compound & symmetry & case & functional & remark & result \\
\hline
NbWS3Se & C2/m & - & optB88-vdW & doubtful & density of states within about 0.4 eV of the Fermi level 0.469 states/eV per atom \\
RuPd4AlI2 & - & freestanding sheet, both in-plane lattice constants changed by +3% & GGA-PBE & - & work function 4.8 eV \\
HfZrSe4 & R-3m & - & GGA-PBEsol & - & density 7.692 g/cm³; mean distance to the nearest neighbour 2.661 Å; lattice constant a 4.953 Å; lattice constant c 17.85 Å; mean distance from the Se site to its 4 nearest neighbours 2.823 Å \\
PbSiGe2 & P-4m2, No. 115 & -0.5% equibiaxial strain in (001) & GGA-PBEsol & - & volume 26 Å³ per atom \\
KTe2Se6 & R-3m, No. 166 & - & LDA & - & density of states within about 0.4 eV of the Fermi level 0.576 states/eV per atom \\
TiTaNb4N6 & P3m1, No. 156 & - & GGA-PBE & - & calculated band gap 0.0 eV \\
RuIrSi4 & R-3m & - & GGA-PBE & doubtful: it includes the strain energy of another functional's geometry & energy of formation -0.4 eV per atom \\
enargite-type Cu3PS4 & - & - & GGA-PBEsol & - & energy of formation -0.3 eV per atom \\